Simulation summary

At the DFT-HSE06 level, a W–S defect pair (W_Hf–S_O) in monoclinic HfO₂ (charge -1, spin 3/2, on the O site with 3 Hf at a mean 2.08 Å, about C1 symmetry, nucleus: Hf with 7 O at 1.99 to 2.28 Å, 3.84 Å from the atom with the most spin) shows a net unpaired spin inside the atomic Voronoi polyhedron of 0.027 electrons, a s contribution to the site's PAW-sphere spin magnetisation of 0.001 electrons, a p-projected spin magnetization within the atom's PAW sphere of 0.001 electrons and a d contribution to the site's PAW-sphere spin magnetisation of 0.027 electrons.